Simulation summary

non-crystalline In–Ga–Zn oxide with [In]:[Ga]:[Zn] = 2:3:1, Ga atom (bonded to 4 O; 3.59 Å from the defect) at an O vacancy holding one H (charge -1; as H on metal; the missing O was bonded to 3 In and 1 Ga; nearest metals Ga at 2.0 Å, In at 2.3 Å, In at 2.3 Å, In at 2.4 Å and Ga at 2.8 Å) by r2SCAN (remark: not checked against measurements; a learned potential made the glass; it may ionize in a larger cell; metals trap two of the electrons, and in HSE06 such forms are almost never as stable as charge +1; includes a lasting rearrangement of the glass; without the cell's charged background, about 0.2 eV higher per unit of positive charge; with the core hole its sign may differ) → initial-state Ga 1s core-level binding energy shift relative to the Ga average in the defect-free film 0.23 eV, initial-state Ga 1s core-level shift (CLS) from the same atom's binding energy in the pristine structure -0.16 eV
α-cristobalite SiO$_2$(101) slab bearing 4.9 single silanols (≡Si-OH) per square nanometer of surface, band of the rock of CH3 bonded to Hf (the lower in wavenumber of 2 such; one mode per cell) at the reacting site after the step O-H* + HfCp2Me2 → O-Hf(C5H5)2Me* + CH4, cell area 1.6 nm² by r2SCAN+rVV10 (remark: the product may have lower forms; less sure, as it couples to atoms that were held) → weight of the assigned motion in the band 75 %
wurtzite-structure Al$_{0.75}$Sc$_{0.25}$N containing 8.33 at.% magnesium and 8.33 at.% hafnium relative to total cations, stress-free, single Al$_{28}$Sc$_{12}$Hf$_4$Mg$_4$N$_{48}$ special quasirandom structure, collective polarization reversal through the hexagonal-BN-like intermediate by r2SCAN+rVV10 → average relative displacement of anions and cations on polarization reversal 1.012 Å, effective anion charge averaged over the switching path -3.03 e
diamond (C), ($\mathrm{v_{C}}$–$\mathrm{Ge_{C}}$) defect complex, charge +1, spin 1/2, about C2h symmetry, nucleus: C with 4 C at 1.53 to 1.54 Å, 4.46 Å from the atom with the most spin, mean of 4 alike by r2SCAN on HSE06 geometries → atomic spin population (Voronoi partitioning) 0.005 electrons
CdTe (F$\bar{4}$3m, No. 216), strained along the (110) plane normal, no lateral cell relaxation by RPBE → true stress σ at a tensile strain of 1.2% 0.59 GPa, true stress σ at a tensile strain of 3% 1.41 GPa, true stress σ at a tensile strain of 6% 2.60 GPa, true stress σ at a tensile strain of 9% 3.53 GPa, true stress σ at a tensile strain of 12% 4.19 GPa, true stress σ at a tensile strain of 15% 4.59 GPa
Ga-Zn-O in the amorphous phase (Ga:Zn at. ratio 1:1), Zn atom (bonded to 4 O; 3.63 Å from the defect) at an O vacancy (charge 0; the missing O was bonded to 1 Ga and 3 Zn; nearest metals Zn at 1.6 Å, Ga at 1.6 Å, Zn at 1.8 Å, Ga at 3.0 Å and Zn at 3.0 Å) by r2SCAN (remark: not checked against measurements; a learned potential made the glass; with the core hole its sign may differ) → initial-state Zn 1s core-level binding energy shift relative to the Zn average in the defect-free film -0.07 eV, initial-state Zn 1s core-level shift (CLS) from the same atom's binding energy in the pristine structure -0.02 eV
fluorite CeO$_2$, $\mathrm{Ar_{i}}$ center by r2SCAN (remark: the spin is unsure; a lower state may be missing; the guest may have taken a host atom's site) → unpaired-spin count for q = +2 2, Ar site-projected magnetic moment inside the PAW augmentation sphere, defect charge +2 0.00 μB
beta-Ga$_2$O$_3$ (C2/m, No. 12), ($\mathrm{C_{O}}$–$\mathrm{C_{O}}$) defect complex, charge +1, spin 1/2, on the O site with 3 Ga at a mean 1.91 Å and the O site with 3 Ga at a mean 1.91 Å, about Ci symmetry, nucleus: Ga with 3 O at 1.81 to 1.87 Å and 1 C at 1.97 Å, 1.97 Å from the atom with the most spin, mean of 2 alike by HSE06 → nuclear quadrupole coupling constant (NQCC) of gallium-69 -18.7 MHz, η 0.60, atomic spin population (Voronoi partitioning) 0.086 electrons, integrated s spin density inside the atomic PAW sphere 0.036 electrons, p-projected spin magnetization within the atom's PAW sphere 0.055 electrons, d-orbital spin population in the atom's PAW sphere 0.007 electrons
gaseous GeF(hmds)⁺, doublet, cation of: (bis(trimethylsilyl)amido)fluorogermanium by ωB97X-D3(BJ) → Ge-F internuclear distance 1.743 Å, Ge-N internuclear distance 1.972 Å, bond angle ∠(F–Ge–N) 90 deg
lone calcium adatom on suspended monolayer 1H-MoSe$_2$ with one oxygen dopant replacing an Se atom of the upper face by HSE06+rVV10 on r2SCAN+rVV10 geometries (remark: the same calculation in r2SCAN+rVV10 missed its lab check) → E$_{sheet}$ + E$_{free}$ atom − E$_{sheet}$+atom at the most stable site 2.39 eV, saddle-point energy for permeation relative to the free atom 1.54 eV, energy relative to an adatom on the pristine sheet at its deepest site -1.17 eV, energy of the penetration transition state referenced to the adatom on the pristine sheet 2.76 eV
non-crystalline In–Ga–Zn oxide with [In]:[Ga]:[Zn] = 3:2:1, O atom (bonded to 3 In and 1 Zn; 2.94 Å from the defect) at an O vacancy with one H 2.0 Å away (charge -1; as H on metal; the missing O was bonded to 3 In and 1 Ga; the metals nearest to the vacant site are Ga at 1.8 Å, In at 1.8 Å, In at 2.2 Å, In at 2.4 Å and Ga at 3.8 Å) by r2SCAN (remark: not checked against measurements; a learned potential made the glass; it may ionize in a larger cell; metals trap two of the electrons, and in HSE06 such forms are almost never as stable as charge +1; without the cell's charged background, about 0.2 eV higher per unit of positive charge; with the core hole its sign may differ) → initial-state O 1s core-level binding energy shift relative to the O average in the defect-free film -0.20 eV, initial-state O 1s core-level shift (CLS) from the same atom's binding energy in the pristine structure -0.15 eV
Ga dangling bond with three N back-bonds plus an added Br atom near the interface between Si$_3$N$_4$ and the polar faces of GaN, 0.6 Å from the Si$_3$N$_4$/Ga-face GaN(0001) interface (interface 1), on the GaN side by r2SCAN (remark: one site in one model; the site was built around H, so may be tight; a lower structure may be missing; the passivant also bonds to other atoms; not checked against measurements) → passivation reaction energy relative to Br$_2$ molecules, with the Fermi level at GaN midgap (negative if exothermic) -0.23 eV, ΔE$_{pass}$ for HBr → 1/2 H$_2$ passivation (exothermic < 0), E$_F$ at midgap of GaN 0.31 eV
Re_3 cluster supported on bare rutile TiO$_2$(110), putative global minimum, unreacted with the surface by rev-vdW-DF2 (remark: the same calculation in r2SCAN+rVV10 missed its lab check; rests on an intact structure that is metastable against reacting with the surface; depends on the slab's thickness) → cluster binding energy per atom vs. separated adatoms on the surface (positive = bound) 1.77 eV, binding energy of one atom to the rest of the adsorbed cluster, relative to an isolated adatom (positive if bound) 2.62 eV
the gas-phase protolysis WH2(O)F2 + H2 → WH3(O)F + HF by transition-state theory with Eckart tunneling on PBE0-D3(BJ)//ωB97X-D3(BJ) (ωB97X-V for some structures) (remark: the same calculation in ωB97M-V missed its lab check on rates) → log10(k$_∞$/cm³ molecule⁻¹ s⁻¹) at 100 °C -26.1, log10(k$_∞$/cm³ molecule⁻¹ s⁻¹) at 200 °C -23.2, log10(k$_∞$/cm³ molecule⁻¹ s⁻¹) at 300 °C -21.2, log10(k$_∞$/cm³ molecule⁻¹ s⁻¹) at 400 °C -19.9
the reaction Cu(hfac)(vtms)(g) + 7/2 N2O(g) → Cu(s) + vtms(g) + 5/4 CF4(g) + 7/4 CO2(g) + 2 CO(g) + 7/2 N2(g) + HF(g), hfac: hexafluoroacetylacetonate, vtms: vinyltrimethylsilane, SiC5H12 by r2SCAN+rVV10//rev-vdW-DF2 (remark: this method missed its lab check, putting depositions too far uphill) → reaction energy without zero-point or thermal corrections -7.33 eV, reaction Gibbs energy at 200 °C with all gaseous species at partial pressures of 1 bar -12.21 eV, reaction Gibbs energy at 300 °C with all gaseous species at partial pressures of 1 bar -13.13 eV, reaction Gibbs energy at 400 °C with all gaseous species at partial pressures of 1 bar -14.05 eV
bixbyite Y$_2$O$_3$, $\mathrm{Hf_{Y}}$ center, charge -1, on the Y site with 6 O at 2.25 to 2.33 Å, atom: O with 3 Y at 2.19 to 2.27 Å and 1 Hf at 2.76 Å, 2.8 Å from the defect by PBEsol ΔSCF on r2SCAN geometries (remark: such values missed their lab check) → ΔE$_B$(O 1s) relative to the perfect crystal -0.76 eV
W (Im-3m), ordered alloy with As on 1 of 16 W sites, neutral W15As cell of symmetry Pm-3m, in tension along [100], other stresses relaxed by r2SCAN → stored elastic energy at 1% elongation 1.7 meV atom⁻¹, stored elastic energy at 2.5% elongation 10.3 meV atom⁻¹, stored elastic energy at 5% elongation 38.2 meV atom⁻¹, stored elastic energy at 7.5% elongation 79.0 meV atom⁻¹, stored elastic energy at 10% elongation 129.1 meV atom⁻¹, stored elastic energy at 12.5% elongation 184.5 meV atom⁻¹
RuSi (Pm$\bar{3}$m, No. 221), vacancy-mediated calcium diffusion, replacing ruthenium, with a ruthenium-site vacancy as its partner by r2SCAN → Bader charge on Ca at the saddle point 1.15 e, local magnetic moment on Ca in the transition state 0 μB, saddle-point relaxation volume 17.0 Å^3, minimum Ca-Si distance at the transition state 2.67 Å, minimum Ca-Ru distance at the transition state 2.79 Å
the aqueous reaction HOCl + GeH2(SiH3)2 → HCl + GeH(OH)(SiH3)2, undissociated molecules at 1 mol/L in pure water, no explicit solvent by LC-ωPBE-D3(BJ)/SMD//B3LYP-D4 (remark: checked against only a few measurements) → ΔG of reaction (25 °C) -265.5 kJ/mol
a-InGaZnO$_4$ at a low density of 5.24 g/cm³, In atom (with a share of the trapped electrons; neighbours O at 2.16, 2.29, 2.30 and 2.50 Å; nearest metal In at 2.84 Å; 1.77 Å from the defect) at an O vacancy holding one H (charge -1; as H on metal; the missing O was bonded to 2 In and 1 Zn; nearest metals In at 1.5 Å, In at 1.8 Å, Zn at 2.1 Å, Ga at 3.3 Å and Zn at 3.5 Å) by r2SCAN (remark: not checked against measurements; a learned potential made the glass; it may ionize in a larger cell; metals trap two of the electrons, and in HSE06 such forms are almost never as stable as charge +1; without the cell's charged background, about 0.2 eV higher per unit of positive charge; with the core hole its sign may differ) → initial-state In 1s core-level binding energy shift relative to the In average in the defect-free film 0.36 eV, initial-state In 1s core-level shift (CLS) from the same atom's binding energy in the pristine structure 0.20 eV
bare Pt(111), C atom (in C6H14NSi; bonded to H, N and 2 C; one of 2 alike) of reacted SiH3(NiPr2) (split into C6H14NSi (on Pt) and 3 × H (on Pt)), coverage 0.94 per nm² by r2SCAN ΔSCF on r2SCAN+rVV10 geometries (remark: not checked against measurements; other products may be lower; a charge-transfer final state, so the main line may lie higher) → core-level C 1s binding-energy shift (relative to C bonded to H, N and 2 C in gaseous SiH3(NiPr2), after adding the adsorbate-free surface's work function) 0.06 eV, final-state (screening) part of the C 1s shift (relative to C bonded to H, N and 2 C in gaseous SiH3(NiPr2), after adding the adsorbate-free surface's work function) -1.45 eV
interfacial O-vacancy–NH complex at the HfO$_2$/Si(001) heterojunction, located 0.3 Å into the amorphous HfO$_2$ film from interface 1, the upper (001) silicon surface by r2SCAN (remark: one site in one model; the passivant doesn't stay bonded at the defect; includes a wider rearrangement of the stack; its depth differs with its charge; the same calculation in HSE06 missed its lab check) → energy of the +2/0 charge transition level above the valence-band maximum of silicon 0.27 eV
oxygen vacancy (V_O) in the vicinity of the SiO$_2$/Si(111) interface, 2.2 Å from interface 2 in a-SiO$_2$, coordinated by 2 Si by HSE06 (remark: one site in one model; one charge is only metastable; the carrier is trapped on other atoms nearby; its rebonding leaves an atom further out short of a bond; this method missed its lab check; includes rebonding) → configuration-coordinate difference ΔQ between the +1 and 0 charge states 17.6 amu^½ Å
ferroelectric orthorhombic HfO$_2$, ($\mathrm{La_{Hf}}$–$\mathrm{F_{O}}$) defect complex, charge -1, spin 1/2, on the O site with 3 Hf at a mean 2.10 Å, about C1 symmetry, nucleus: O with 4 Hf at 2.12 to 2.22 Å, 2.12 Å from the atom with the most spin by HSE06 (remark: this charge is never the stable one; the electron may be partly the host's own) → ¹⁷O Fermi contact term -10.7 MHz, ¹⁷O anisotropic hfi parameter (A∥ − a)/2 -7.41 MHz, ¹⁷O quadrupole coupling constant 0.86 MHz, η 0.87, atomic spin population (Voronoi partitioning) 0.096 electrons, integrated s spin density inside the atomic PAW sphere 0.001 electrons